First-principles data

Q: What does r²SCAN on r²SCAN+rVV10 geometries give for a free-standing (001) film of 6 cation layers cut from monoclinic (P21/c) ZrO2 (2×1 cell, bare, doped with 1 Ca for Zr and 1 O vacancy per 54 Å² cell, dopants in the outermost cation layer) (remark: the same calculation in r2SCAN+rVV10 missed its lab check; the doped film is only metastable with the dopants in the middle)?
A: The segregation energy from the film's middle (negative if favorable) is -1.669 eV per Ca.